DFT results

tetragonal AsNb (I4_1md, No. 109), free-standing 1.18 nm thick (001) film, asymmetric slab of 8 atomic layers, ordered F adlayer (8.3 atoms/nm²) on the Nb-terminated top surface, 300 K, transport along the lower-conductivity in-plane <100> direction by RPBE on rescaled r2SCAN geometries (remark: not checked against measurements) → G_ball/W 3.50 G₀/nm, conductance per unit cross-section in the ballistic limit 0.229 ×10¹⁵ S/m², (G_bal/A)/(G_bal/A)_bulk 4.27, electrical conductivity normalized to the bulk value for the same constant relaxation time 2.68, ballistic conductance normalized to the clean-film value in the same crystallographic direction 0.827
cubic AlRu (Pm-3m, No. 221), free-standing 1.12 nm thick (111) film, 13 atomic layers thick, Al-terminated top and bottom, top side covered with 6.5 ordered Cl adatoms per nm², current in the [10-1] direction at 300 K by RPBE on rescaled r2SCAN geometries (remark: not checked against measurements) → G_ball/W 11.1 G₀/nm, conductance per unit cross-section in the ballistic limit 0.757 ×10¹⁵ S/m², (G_bal/A)/(G_bal/A)_bulk 0.570, electrical conductivity normalized to the bulk value for the same constant relaxation time 0.290, ballistic conductance normalized to the clean-film value in the same crystallographic direction 1.04
Cu (Fm-3m), free-standing 0.88 nm thick (110) film, 7 atomic layers, 300 K, current along [1-10] by RPBE on rescaled r2SCAN geometries (remark: not checked against measurements) → Sharvin conductance per width GSh/W at a Fermi-level offset of -0.2 eV 13.5 G₀/nm, Sharvin conductance per width GSh/W at a Fermi-level offset of -0.1 eV 13.2 G₀/nm, Sharvin conductance per width GSh/W at a Fermi-level offset of +0.1 eV 13.7 G₀/nm, Sharvin conductance per width GSh/W at a Fermi-level offset of +0.2 eV 13.6 G₀/nm
cubic Ag (Fm-3m, No. 225), free-standing 1.74 nm thick (110) film, 12 ML, T = 300 K, I ∥ [1-10] by PBEsol on rescaled r2SCAN geometries (remark: not checked against measurements) → Sharvin conductance per width GSh/W at a Fermi-level offset of -0.2 eV 20.5 G₀/nm, Sharvin conductance per width GSh/W at a Fermi-level offset of -0.1 eV 21.0 G₀/nm, Sharvin conductance per width GSh/W at a Fermi-level offset of +0.1 eV 21.5 G₀/nm, Sharvin conductance per width GSh/W at a Fermi-level offset of +0.2 eV 21.3 G₀/nm
orthorhombic PtSi (Pnma, No. 62), free-standing 1.19 nm thick (001) film, 16 atomic layers thick, terminated on each side by Si 0.66 Å above the next Pt plane before relaxation, current in the [100] direction at 300 K by RPBE on rescaled r2SCAN geometries (remark: not checked against measurements) → Sharvin conductance per width GSh/W at a Fermi-level offset of -0.2 eV 5.01 G₀/nm, Sharvin conductance per width GSh/W at a Fermi-level offset of -0.1 eV 4.42 G₀/nm, Sharvin conductance per width GSh/W at a Fermi-level offset of +0.1 eV 4.67 G₀/nm, Sharvin conductance per width GSh/W at a Fermi-level offset of +0.2 eV 6.23 G₀/nm
hexagonal Co (P6_3/mmc, No. 194), free-standing 0.43 nm thick (10-10) film, 4 atomic layers, both surfaces Co-terminated and cleaved 0.71 Å above the next layer, T = 300 K, transport along [1-210] by RPBE on rescaled PBEsol geometries (remark: not checked against measurements) → Sharvin conductance per width GSh/W at a Fermi-level offset of -0.2 eV 8.02 G₀/nm, Sharvin conductance per width GSh/W at a Fermi-level offset of -0.1 eV 7.65 G₀/nm, Sharvin conductance per width GSh/W at a Fermi-level offset of +0.1 eV 8.43 G₀/nm, Sharvin conductance per width GSh/W at a Fermi-level offset of +0.2 eV 8.20 G₀/nm
hexagonal Ru (P6_3/mmc, No. 194), free-standing 0.7 nm thick (10-10) film, 6 atomic layers, both surfaces Ru-terminated and cleaved 0.78 Å above the next layer, T = 300 K, transport along [1-210] by RPBE on rescaled r2SCAN geometries (remark: not checked against measurements; functionals differ widely on its moments) → Sharvin conductance per width GSh/W at a Fermi-level offset of -0.2 eV 14.3 G₀/nm, Sharvin conductance per width GSh/W at a Fermi-level offset of -0.1 eV 15.5 G₀/nm, Sharvin conductance per width GSh/W at a Fermi-level offset of +0.1 eV 14.6 G₀/nm, Sharvin conductance per width GSh/W at a Fermi-level offset of +0.2 eV 14.0 G₀/nm
TiSi (Pnma), free-standing 1.09 nm thick (010) film, 6 atomic layers, 300 K, current along [001] by r²SCAN (remark: not checked against measurements) → G_ball/W 3.68 G₀/nm, conductance per unit cross-section in the ballistic limit 0.261 ×10¹⁵ S/m², (G_bal/A)/(G_bal/A)_bulk 1.13, electrical conductivity normalized to the bulk value for the same constant relaxation time 0.591